Relaxed structures from a DFT study of the reaction O-H* + AlCl3 → O-AlCl2* + HCl (first ligand exchange) on hydroxylated anatase TiO2(001), with 4.7 terminal OH per nm²

They can include metastable forms and reference structures, such as a clean host or a free molecule. Learned potentials proposed many of the starting structures, and made any amorphous part.

A slab (AlCl2H11O78Ti36), relaxed in r2SCAN+rVV10 with the first 63 atoms held:
128
Lattice="11.3252 0 0 0 11.3252 0 0 0 27.5" pbc="T T F"
H 8.209 0.358 6
H 1.219 0.565 6.51
H 5.074 3.08 6.616
O 7.602 0.597 6.709
H 11.316 2.146 6.725
O 0.296 0.587 6.818
O 3.492 0.589 6.821
H 3.692 1.567 6.768
H 7.426 2.144 6.76
O 11.254 3.138 6.788
O 4.137 3.077 6.883
O 7.269 3.125 6.881
O 0.017 5.879 7.621
O 3.733 5.895 7.627
O 7.56 5.909 7.598
O 11.28 9.149 7.622
O 3.805 9.166 7.598
O 7.571 9.197 7.658
Ti 11.31 4.165 8.206
Ti 3.755 10.856 8.22
Ti 7.536 10.867 8.233
Ti 3.772 4.221 8.28
Ti 7.527 4.213 8.252
Ti 11.322 10.812 8.269
Ti -0.001 7.499 8.414
Ti 3.772 7.538 8.405
Ti 7.549 7.511 8.417
O 5.666 11.151 8.643
O 1.909 3.917 8.657
O 9.411 4.004 8.693
O 9.453 11.131 8.65
O 5.644 4.198 8.778
O 5.663 7.532 8.775
O 9.434 7.519 8.785
O 1.884 7.566 8.78
O 1.871 10.9 8.752
O 3.765 3.738 10.233
O 7.541 3.722 10.218
O 11.323 3.737 10.187
O 7.551 11.246 10.197
O 11.315 11.25 10.237
O 3.781 11.277 10.204
O 3.774 7.502 10.328
O 7.546 7.479 10.333
O 11.324 7.494 10.337
Ti 1.874 3.714 10.639
Ti 9.431 3.734 10.633
Ti 5.655 11.305 10.639
Ti 9.438 11.298 10.65
Ti 5.659 3.75 10.664
Ti 1.887 7.501 10.727
Ti 5.658 7.518 10.728
Ti 9.437 7.509 10.728
Ti 1.89 11.271 10.658
O 1.876 1.839 11.058
O 5.665 1.846 11.059
O 9.434 1.844 11.06
O 1.883 5.615 11.093
O 5.657 5.631 11.125
O 9.435 5.617 11.103
O 1.894 9.389 11.119
O 5.66 9.404 11.093
O 9.427 9.398 11.096
O 1.898 11.288 12.641
O 5.658 11.284 12.6
O 9.434 11.302 12.641
O 1.874 3.726 12.67
O 5.651 3.733 12.693
O 9.446 3.738 12.683
O 1.887 7.497 12.7
O 5.646 7.515 12.697
O 9.422 7.522 12.668
Ti 1.888 9.403 13.041
Ti 5.656 9.41 13.033
Ti 9.429 9.423 13.029
Ti 1.893 1.833 13.109
Ti 5.661 1.826 13.08
Ti 9.454 1.869 13.11
Ti 1.874 5.577 13.111
Ti 5.646 5.589 13.125
Ti 9.411 5.614 13.092
O 3.773 9.442 13.436
O 7.543 9.438 13.431
O 11.32 9.449 13.421
O 0.005 1.853 13.543
O 3.787 1.868 13.521
O 7.562 1.853 13.514
O 7.526 5.626 13.542
O 11.322 5.661 13.539
O 3.746 5.64 13.581
O 5.683 1.341 14.949
O 1.919 1.514 15.025
O 9.431 5.992 14.99
O 9.436 9.335 14.976
O 1.881 9.387 14.984
O 5.657 9.377 14.986
O 9.427 1.673 15.089
O 5.651 5.751 15.122
O 1.83 5.678 15.158
Ti 11.319 9.413 15.336
Ti 3.771 9.377 15.358
Ti 7.545 9.385 15.353
Ti 3.806 1.337 15.487
Ti 0.03 1.419 15.538
Ti 7.555 1.372 15.463
Ti 7.542 6.06 15.524
Ti 11.299 6.058 15.49
Ti 3.765 6.008 15.55
O 0.05 7.712 16.075
O 3.725 7.69 16.103
O 7.516 7.742 16.141
O 7.599 11.025 16.129
O 11.292 11.023 16.131
O 3.766 10.976 16.174
O 4.065 2.431 16.838
O 7.168 2.552 16.811
O 0.183 2.49 16.89
H 3.957 3.427 16.943
O 7.905 5.022 16.938
H 7.674 4.053 17.023
O 3.776 4.939 17.028
H 6.249 2.521 17.133
H 9.689 5.125 17.1
O 10.683 5.069 17.057
H 3.094 4.97 17.734
Al 11.218 3.692 18.11
Cl 1.648 4.343 19.136
Cl 9.609 3.206 19.368

A slab (AlCl2H11O78Ti36), relaxed in r2SCAN+rVV10 with the first 63 atoms held:
128
Lattice="11.3252 0 0 0 11.3252 0 0 0 27.5" pbc="T T F"
H 8.209 0.358 6
H 1.219 0.565 6.51
H 5.074 3.08 6.616
O 7.602 0.597 6.709
H 11.316 2.146 6.725
O 0.296 0.587 6.818
O 3.492 0.589 6.821
H 3.692 1.567 6.768
H 7.426 2.144 6.76
O 11.254 3.138 6.788
O 4.137 3.077 6.883
O 7.269 3.125 6.881
O 0.017 5.879 7.621
O 3.733 5.895 7.627
O 7.56 5.909 7.598
O 11.28 9.149 7.622
O 3.805 9.166 7.598
O 7.571 9.197 7.658
Ti 11.31 4.165 8.206
Ti 3.755 10.856 8.22
Ti 7.536 10.867 8.233
Ti 3.772 4.221 8.28
Ti 7.527 4.213 8.252
Ti 11.322 10.812 8.269
Ti -0.001 7.499 8.414
Ti 3.772 7.538 8.405
Ti 7.549 7.511 8.417
O 9.453 11.131 8.65
O 5.666 11.151 8.643
O 1.91 3.917 8.657
O 9.411 4.004 8.693
O 5.644 4.198 8.778
O 5.663 7.532 8.775
O 9.434 7.519 8.785
O 1.884 7.566 8.78
O 1.871 10.9 8.752
O 3.765 3.738 10.233
O 7.541 3.722 10.218
O 11.323 3.737 10.187
O 7.551 11.246 10.197
O 11.315 11.25 10.237
O 3.781 11.277 10.204
O 3.774 7.502 10.328
O 7.546 7.479 10.333
O 11.324 7.494 10.337
Ti 1.874 3.714 10.639
Ti 9.431 3.734 10.633
Ti 5.655 11.305 10.639
Ti 9.438 11.298 10.65
Ti 5.659 3.75 10.664
Ti 1.887 7.501 10.727
Ti 5.658 7.518 10.728
Ti 9.437 7.51 10.728
Ti 1.89 11.271 10.658
O 1.876 1.839 11.058
O 5.665 1.846 11.06
O 9.434 1.844 11.06
O 1.883 5.615 11.093
O 5.657 5.632 11.125
O 9.435 5.617 11.103
O 1.894 9.389 11.119
O 5.66 9.404 11.093
O 9.427 9.398 11.096
O 1.901 11.282 12.63
O 5.671 11.295 12.625
O 9.43 11.295 12.632
O 1.883 3.726 12.67
O 5.648 3.738 12.691
O 9.44 3.737 12.686
O 1.887 7.497 12.701
O 5.637 7.518 12.694
O 9.432 7.519 12.671
Ti 1.891 9.401 13.04
Ti 5.657 9.419 13.031
Ti 9.434 9.417 13.027
Ti 1.9 1.824 13.1
Ti 5.67 1.847 13.101
Ti 9.452 1.855 13.108
Ti 1.876 5.572 13.11
Ti 5.635 5.599 13.122
Ti 9.406 5.604 13.092
O 3.775 9.448 13.434
O 7.547 9.422 13.426
O 11.323 9.457 13.425
O 0.011 1.863 13.521
O 3.794 1.86 13.53
O 7.564 1.859 13.53
O 7.52 5.638 13.536
O 11.322 5.663 13.544
O 3.739 5.643 13.583
O 1.907 1.433 14.99
O 5.693 1.532 15.03
O 9.449 1.57 15.046
O 9.426 5.95 14.999
O 9.437 9.337 14.977
O 1.885 9.386 14.986
O 5.662 9.363 14.981
O 5.642 5.768 15.112
O 1.827 5.658 15.171
Ti 7.549 9.375 15.343
Ti 11.323 9.402 15.339
Ti 3.773 9.381 15.356
Ti 0.035 1.38 15.503
Ti 3.791 1.353 15.506
Ti 7.561 1.372 15.499
Ti 11.299 6.039 15.488
Ti 7.53 6.064 15.514
Ti 3.762 6.01 15.563
O 0.045 7.693 16.066
O 3.719 7.692 16.104
O 7.525 7.745 16.142
O 7.587 11.024 16.121
O 3.802 10.976 16.169
O 11.298 10.998 16.152
O 0.176 2.496 16.825
O 3.786 2.43 16.866
O 7.818 5.024 16.934
O 7.56 2.468 16.959
H 3.863 3.419 16.997
H 7.629 4.043 16.991
O 3.8 4.976 17.065
H 9.683 5.137 17.119
O 10.67 5.067 17.087
H 8.117 2.305 17.744
H 3.142 5.041 17.785
Al 11.227 3.661 18.072
Cl 1.608 4.295 19.168
Cl 9.608 3.058 19.317

A slab (AlCl2H11O78Ti36), relaxed in r2SCAN+rVV10 with the first 63 atoms held:
128
Lattice="11.3252 0 0 0 11.3252 0 0 0 27.5" pbc="T T F"
H 8.209 0.358 6
H 1.219 0.565 6.51
H 5.074 3.08 6.616
O 7.602 0.597 6.709
H 11.316 2.146 6.725
O 0.296 0.587 6.818
O 3.492 0.589 6.821
H 3.692 1.567 6.768
H 7.426 2.144 6.76
O 11.254 3.138 6.788
O 4.137 3.077 6.883
O 7.269 3.125 6.881
O 0.017 5.879 7.621
O 3.733 5.895 7.627
O 7.56 5.909 7.598
O 11.28 9.149 7.622
O 3.805 9.166 7.598
O 7.571 9.197 7.658
Ti 11.31 4.165 8.206
Ti 3.755 10.856 8.22
Ti 7.536 10.867 8.233
Ti 3.772 4.221 8.28
Ti 7.527 4.213 8.252
Ti 11.322 10.812 8.269
Ti -0.001 7.499 8.414
Ti 3.772 7.538 8.405
Ti 7.549 7.511 8.417
O 5.666 11.151 8.643
O 1.909 3.917 8.657
O 9.411 4.004 8.693
O 9.453 11.131 8.65
O 5.644 4.198 8.778
O 5.663 7.532 8.775
O 9.434 7.519 8.785
O 1.884 7.566 8.78
O 1.871 10.9 8.752
O 3.765 3.738 10.233
O 7.541 3.722 10.218
O 11.323 3.737 10.187
O 7.551 11.246 10.197
O 11.315 11.25 10.237
O 3.781 11.277 10.204
O 3.774 7.502 10.328
O 7.546 7.479 10.333
O 11.324 7.494 10.337
Ti 1.874 3.714 10.639
Ti 9.431 3.734 10.633
Ti 5.655 11.305 10.639
Ti 9.438 11.298 10.65
Ti 5.659 3.75 10.664
Ti 1.887 7.501 10.727
Ti 5.658 7.518 10.728
Ti 9.437 7.509 10.728
Ti 1.89 11.271 10.658
O 1.876 1.839 11.058
O 5.665 1.846 11.059
O 9.434 1.844 11.06
O 1.883 5.615 11.093
O 5.657 5.631 11.125
O 9.435 5.617 11.103
O 1.894 9.389 11.119
O 5.66 9.404 11.093
O 9.427 9.398 11.096
O 1.9 11.282 12.63
O 5.67 11.295 12.625
O 9.429 11.295 12.632
O 1.883 3.726 12.67
O 5.648 3.738 12.691
O 9.439 3.737 12.686
O 1.885 7.496 12.701
O 5.636 7.517 12.694
O 9.431 7.519 12.67
Ti 1.89 9.401 13.04
Ti 5.655 9.419 13.031
Ti 9.433 9.418 13.027
Ti 1.899 1.825 13.1
Ti 5.669 1.847 13.101
Ti 9.451 1.856 13.107
Ti 1.875 5.572 13.11
Ti 5.635 5.599 13.121
Ti 9.406 5.605 13.092
O 3.774 9.448 13.434
O 7.546 9.422 13.425
O 11.322 9.457 13.425
O 0.01 1.862 13.52
O 3.793 1.859 13.529
O 7.563 1.859 13.529
O 7.519 5.637 13.536
O 11.321 5.663 13.544
O 3.738 5.643 13.584
O 1.906 1.433 14.99
O 5.692 1.533 15.029
O 9.448 1.572 15.047
O 9.425 5.953 14.999
O 9.436 9.337 14.977
O 1.884 9.386 14.986
O 5.661 9.364 14.981
O 5.642 5.769 15.112
O 1.827 5.659 15.171
Ti 7.548 9.376 15.343
Ti 11.322 9.402 15.339
Ti 3.773 9.382 15.356
Ti 0.034 1.38 15.503
Ti 3.79 1.354 15.506
Ti 7.56 1.373 15.499
Ti 11.297 6.04 15.488
Ti 7.53 6.065 15.513
Ti 3.761 6.01 15.563
O 0.045 7.693 16.067
O 3.718 7.693 16.104
O 7.523 7.745 16.142
O 7.587 11.025 16.121
O 3.802 10.976 16.168
O 11.296 10.998 16.151
O 0.177 2.496 16.826
O 3.784 2.428 16.868
O 7.821 5.024 16.932
O 7.557 2.469 16.959
H 3.862 3.417 16.997
H 7.629 4.043 16.99
O 3.799 4.975 17.064
H 9.679 5.134 17.116
O 10.667 5.066 17.084
H 8.113 2.305 17.744
H 3.141 5.041 17.784
Al 11.226 3.661 18.071
Cl 1.606 4.299 19.167
Cl 9.606 3.057 19.316
